Simulation summary

| crystal | space group | case | method | result |
|---|---|---|---|---|
| gahnite (ZnAl2O4) | - | -1.5% uniaxial strain along [110] | PET-OMAD-S (machine-learned potential) | wavenumber of the lowest-lying optical phonon at the Brillouin zone centre (negative if imaginary) 181.4 cm-1 |
| AgCuZnSnTe4 | I-4 | - | PET-MAD-S 1.6 (machine-learned potential) | wavenumber of the lowest-lying optical phonon at the Brillouin zone centre (negative if imaginary) 43.72 cm-1; mean phonon thermal conductivity κ_ph at a temperature of 300 K 4.008 W/(m K); phonon thermal conductivity κ_ph in the plane normal to c at 300 K 4.186 W/(m K); c-axis phonon thermal conductivity κ_ph at T = 300 K 3.651 W/(m K); average κ_L at 300 K (isotopically pure) 4.056 W/(m K) |
| K2ZrTaO6 | Fm-3m | - | SevenNet-l3i5 (machine-learned potential) | wavenumber of the lowest-lying optical phonon at the Brillouin zone centre (negative if imaginary) 118.7 cm-1 |
| cubic TiRuFeGe | F-43m | +1.5% uniaxial strain along [001] | HSE06 hybrid DFT | wavenumber of the lowest-lying optical phonon at the Brillouin zone centre (negative if imaginary) 221.1 cm-1 |